Computed values

[DD-r2SCANH with spin-orbit coupling] RbSrBiO3 (P213): excess of the least direct gap over the band gap by DD-r2SCANH = 0.02 eV
[DFT (r2SCAN)] Ti5In3 (P63/mcm): bulk modulus = 99 GPa
[DFT (r2SCAN)] Ru₃Ge₄As₃ (Im-3m, cubic): bulk modulus = 159 GPa
[r2SCAN+D4] Bi3Te4 (R-3m): formation energy = -0.2 eV per atom
[Boltzmann equation in r2SCAN, with Al's mass set to 69.7] ordered Ga₀.₇₅Al₀.₂₅N (P-43m, cubic), temperature: 300, mass of: Al, mass: 69.7: share of the lattice thermal conductivity that is tunnelling between modes at 300 K by the Boltzmann equation in r2SCAN, with one element's mass changed = 0.50 %, share of the heat-carrying phonons' scattering that is by four-phonon collisions at 300 K by the Boltzmann equation in r2SCAN, with one element's mass changed = 5.4 %, free path beyond which half of the heat is carried at 300 K by the Boltzmann equation in r2SCAN, with one element's mass changed = 247.5 nm, lattice thermal conductivity along a at 300 K by the Boltzmann equation in r2SCAN, with one element's mass changed = 188.96 W/(m K), lattice thermal conductivity along b at 300 K by the Boltzmann equation in r2SCAN, with one element's mass changed = 188.96 W/(m K), lattice thermal conductivity along c at 300 K by the Boltzmann equation in r2SCAN, with one element's mass changed = 188.96 W/(m K)
[r2SCAN+rVV10] ordered GaSb₀.₅As₀.₅ (Pmn2₁, orthorhombic): density = 5.51 g/cm³, cohesive energy = 3.28 eV/atom
[DFT (r2SCAN)] Ag₄CdSn (F-43m, cubic): spin polarisation of the current, negative for the minority spin = 0.00 %, lowest plasma frequency of any direction = 5.77 eV, highest plasma frequency of any direction = 5.77 eV, resistivity times mean free path = 17.6 10⁻¹⁶ Ω m², resistivity times mean free path, along the best axis = 17.6 10⁻¹⁶ Ω m², resistivity times mean free path, along the worst axis = 17.6 10⁻¹⁶ Ω m²
[HSE06+D3] Ca2Si (P63/mmc): calculated least direct gap = 0.89 eV, density = 2.01 g/cm³, energy above competing phases = 576 meV/atom [measured: Ca2Si (Pnma): band gap 0.9 eV (298 K, from conductivity slope or optical absorption edge, not stated which), density 2.12 g/cm³ (X-ray density)]